Simulation summary

MgO [Fm-3m], Ti on Mg's site next to a vacancy of Mg, charge -1, spin 1/2, about Cs symmetry
functional: DD-PBE0 on HSE06 geometries
total net spin on magnesium atoms: 0.01 electrons
total net spin on oxygen atoms: 0.09 electrons
total net spin on titanium atoms: 0.90 electrons